Simulation summary

Q: What does rev-vdW-DF2//r2SCAN+rVV10 give for the reaction Ca* + 2 F* + 2 HCl(g) → Ca vacancy + CaCl2(g) + 2 HF(g) at a top Ca atom (originally bonded to 7 F) on (111) CaF2 (1.52 nm² cell) (remark: r2SCAN+rVV10 missed its lab check on which materials etch)?
A: The net reaction energy per atom removed is 5.66 eV.

Task: estimate the ωB97M-V//r2SCAN+rVV10 result for the reaction Hf* + 4 Cl* + 4 Hhfac(g) → Hf vacancy + Hf(hfac)4(g) + 4 HCl(g) at a top Hf atom (originally bonded to 4 O and 3 Cl) on chlorinated m-HfO2(-111), Cl areal density 9.2 × 10¹⁴ cm⁻² (1.31 nm² cell) (remark: r2SCAN+rVV10 missed its lab check on which materials etch; includes the strain of a crowded layer; may include a rearrangement of the surface).
Answer: net reaction energy per atom removed 0.04 eV

Q: What does RPBE//r2SCAN+rVV10 give for the reaction Zr* + 4 F* + 3 HI(g) → Zr vacancy + ZrFI3(g) + 3 HF(g) at a top Zr atom (originally bonded to already come out onto the surface, 6.4 Å from its site, and has 6 F) on fluorinated monoclinic ZrO2(-111) surface at a F coverage of 18.0 nm⁻² (in a rebuilt form of the surface, 1.33 nm² cell) (remark: r2SCAN+rVV10 missed its lab check on which materials etch; the surface has many rebuilt forms, and lower ones may exist; the surface is metastable, as it has a lower form)?
A: The net reaction energy per atom removed is 1.97 eV.

Task: estimate the HSE06-D3(BJ)//r2SCAN+rVV10 result for the reaction Al* + 3 F* + HNMe2(g) → Al vacancy + AlF2(NMe2)(g) + HF(g) at a top Al atom (originally bonded to 5 F) on amorphous AlF3 (1.39 nm² cell) (remark: r2SCAN+rVV10 missed its lab check on which materials etch; one site of one small amorphous model).
Answer: net reaction energy per atom removed 4.76 eV